Calculated properties

With RPBE on rescaled PBEsol geometries, we obtain for the surface step with line direction [-111] on the (211) plane of tungsten [Im-3m] (non-reconstructed (312) vicinal slab, 1 ML step height, 6.7 Å terrace width) (remark: the same calculation in r2SCAN+rVV10 missed its lab check) an E_step per period along the step of 152 meV and a step formation energy β per unit length of 54.8 meV/Å.
With LDA on rescaled PBEsol geometries, we obtain for the close-packed ledge of type B (triangular microfacet) on the (111) surface, Ti-terminated, of titanium mononitride [Fm-3m] (step one layer high on the unreconstructed (331) vicinal surface (terrace width 6.0 Å), edge termination lowest in PBEsol energy at midway μ, least-coordinated atom Ti, 3-fold, N-rich by 0.67 atoms per period relative to bulk and terrace stoichiometry) (remark: the same calculation in r2SCAN+rVV10 missed its lab check; the unreconstructed terrace may be unstable against steps) a step formation energy per period at chemical potentials midway between the elemental limits of -490 meV, a step energy per unit length at chemical potentials midway between the pure-element limits of -165.8 meV/Å, a ledge energy per edge period in equilibrium with a pure titanium reservoir of 962 meV and a ledge energy per edge period in equilibrium with a pure nitrogen reservoir of -1942 meV.